[PBEsol (partly with r²SCAN force constants) + T-matrix and Boltzmann transport] ZnInGaO₄ (R3m), Fe_{Ga} center, ordered model, charge +1, 4 unpaired electrons, no free-carrier scattering, 1e20 defects/cm³ (remark: the same calculation in r2SCAN missed its lab check on dopants that give free carriers; leaves out scattering by the defect's spin or reorientation; the change in the bonds probably reaches beyond the atoms calculated; the real, disordered material conducts heat much less well): average phonon-defect relaxation rate 1/τ at 0.5 THz, mass mismatch only = 0.00024 ns⁻¹, average phonon-defect relaxation rate 1/τ at 1 THz, mass mismatch only = 0.0038 ns⁻¹, average phonon-defect relaxation rate 1/τ at 1.5 THz, mass mismatch only = 0.020 ns⁻¹, average phonon-defect relaxation rate 1/τ at 2 THz, mass mismatch only = 0.059 ns⁻¹, average phonon-defect relaxation rate 1/τ at 3 THz, mass mismatch only = 0.14 ns⁻¹, average phonon-defect relaxation rate 1/τ at 4 THz, mass mismatch only = 0.88 ns⁻¹
[HSE06 (partly with r²SCAN force constants) + T-matrix and Boltzmann transport] 4H-SiC (P6₃mc), Ga_{C} center, 4H polytype, hexagonal (h) C site, charge +1, 2 unpaired electrons, no free-carrier scattering, 1e20 defects/cm³ (remark: the same calculation in r2SCAN missed its lab check on dopants that give free carriers; leaves out scattering by the defect's spin or reorientation; from a small supercell, whose images affect the defect strongly): average phonon-defect relaxation rate 1/τ at 2 THz, mass mismatch only = 0.34 ns⁻¹, average phonon-defect relaxation rate 1/τ at 3 THz, mass mismatch only = 2.1 ns⁻¹, average phonon-defect relaxation rate 1/τ at 4 THz, mass mismatch only = 9.7 ns⁻¹, average phonon-defect relaxation rate 1/τ at 6 THz, mass mismatch only = 150 ns⁻¹, average phonon-defect relaxation rate 1/τ at 8 THz, mass mismatch only = 120 ns⁻¹, average phonon-defect relaxation rate 1/τ at 12 THz, mass mismatch only = 59 ns⁻¹
[r²SCAN + T-matrix and Boltzmann transport] zinc-blende GeSi (F4̄3m), Sb_{Ge} center, ordered model, charge +1, no free-carrier scattering, 1e20 defects/cm³ (remark: this method missed its lab check on dopants that give free carriers; the real, disordered material conducts heat much less well): average phonon-defect relaxation rate 1/τ at 0.5 THz, mass mismatch only = 0.0046 ns⁻¹, average phonon-defect relaxation rate 1/τ at 1 THz, mass mismatch only = 0.085 ns⁻¹, average phonon-defect relaxation rate 1/τ at 1.5 THz, mass mismatch only = 0.60 ns⁻¹, average phonon-defect relaxation rate 1/τ at 2 THz, mass mismatch only = 3.7 ns⁻¹, average phonon-defect relaxation rate 1/τ at 3 THz, mass mismatch only = 35 ns⁻¹, average phonon-defect relaxation rate 1/τ at 4 THz, mass mismatch only = 19 ns⁻¹
[r²SCAN + T-matrix and Boltzmann transport] β-Ga₂O₃ (C2/m), W_{Ga} center, octahedral Ga site, charge +3, no free-carrier scattering, 1e20 defects/cm³ (remark: this method missed its lab check on dopants that give free carriers; the change in the bonds probably reaches beyond the atoms calculated): average phonon-defect relaxation rate 1/τ at 1.5 THz, mass mismatch only = 1.7 ns⁻¹, average phonon-defect relaxation rate 1/τ at 2 THz, mass mismatch only = 9.6 ns⁻¹, average phonon-defect relaxation rate 1/τ at 3 THz, mass mismatch only = 82 ns⁻¹, average phonon-defect relaxation rate 1/τ at 4 THz, mass mismatch only = 53 ns⁻¹, average phonon-defect relaxation rate 1/τ at 6 THz, mass mismatch only = 26 ns⁻¹
[PBEsol (partly with r²SCAN force constants) + T-matrix and Boltzmann transport] wurtzite AlN, C_{Al} center, neutral, 1 unpaired electron, C relaxed off the site, 1e20 defects/cm³ (remark: the same calculation in r2SCAN missed its lab check; leaves out scattering by the defect's spin or reorientation): average phonon-defect relaxation rate 1/τ at 2 THz, mass mismatch only = 0.039 ns⁻¹, average phonon-defect relaxation rate 1/τ at 3 THz, mass mismatch only = 0.19 ns⁻¹, average phonon-defect relaxation rate 1/τ at 4 THz, mass mismatch only = 0.60 ns⁻¹, average phonon-defect relaxation rate 1/τ at 6 THz, mass mismatch only = 3.3 ns⁻¹, average phonon-defect relaxation rate 1/τ at 8 THz, mass mismatch only = 19 ns⁻¹, average phonon-defect relaxation rate 1/τ at 12 THz, mass mismatch only = 62 ns⁻¹
[HSE06 (partly with r²SCAN force constants) + T-matrix and Boltzmann transport] alpha-Al₂O₃ (R3̄c), F_{O} center, charge +1, no free-carrier scattering, 1e20 defects/cm³ (remark: the same calculation in r2SCAN missed its lab check on dopants that give free carriers): average phonon-defect relaxation rate 1/τ at 2 THz, mass mismatch only = 0.00087 ns⁻¹, average phonon-defect relaxation rate 1/τ at 3 THz, mass mismatch only = 0.0045 ns⁻¹, average phonon-defect relaxation rate 1/τ at 4 THz, mass mismatch only = 0.014 ns⁻¹, average phonon-defect relaxation rate 1/τ at 6 THz, mass mismatch only = 0.082 ns⁻¹, average phonon-defect relaxation rate 1/τ at 8 THz, mass mismatch only = 0.21 ns⁻¹, average phonon-defect relaxation rate 1/τ at 12 THz, mass mismatch only = 5.6 ns⁻¹
[HSE06 (partly with r²SCAN force constants) + T-matrix and Boltzmann transport] C (Fd3̄m), Cr_{C} center, neutral, 2 unpaired electrons, 1e20 defects/cm³ (remark: the same calculation in r2SCAN missed its lab check; leaves out scattering by the defect's spin or reorientation; from a small supercell, whose images affect the defect strongly): average phonon-defect relaxation rate 1/τ at 4 THz, mass mismatch only = 0.55 ns⁻¹, average phonon-defect relaxation rate 1/τ at 6 THz, mass mismatch only = 3.9 ns⁻¹, average phonon-defect relaxation rate 1/τ at 8 THz, mass mismatch only = 22 ns⁻¹, average phonon-defect relaxation rate 1/τ at 12 THz, mass mismatch only = 350 ns⁻¹, average phonon-defect relaxation rate 1/τ at 16 THz, mass mismatch only = 100 ns⁻¹, average phonon-defect relaxation rate 1/τ at 24 THz, mass mismatch only = 73 ns⁻¹
[r²SCAN + T-matrix and Boltzmann transport] B4 ZnO, H_{O} center, charge +1, no free-carrier scattering, 1e20 defects/cm³ (remark: this method missed its lab check on dopants that give free carriers; the longest shear waves are probably too slow; rough, as an atom is too loosely held to be harmonic): average phonon-defect relaxation rate 1/τ at 0.5 THz, mass mismatch only = 0.00063 ns⁻¹, average phonon-defect relaxation rate 1/τ at 1 THz, mass mismatch only = 0.0086 ns⁻¹